First-principles data

crystal & system & method & remark & Zn 2p3/2 core-level binding energy (CLBE, from the surface's pre-adsorption vacuum level, aligned to one measured peak) [eV] \\
\hline
fluorinated wurtzite ZnO(10-10), with 11.9 F per nm² & surface Zn atom (bonded to 3 O and 2 F; 1.4 Å below the adsorbate-free surface's top heavy atom) beside intact adsorbed aniline, coverage 0.75 per nm² & HSE06 ΔSCF on r2SCAN+rVV10 geometries & its lab check passed, but had no case like this; the surface is metastable, as it has a lower form; its calibration, in a metal, may not carry over; a bond of the surface opens & 1028.29 \\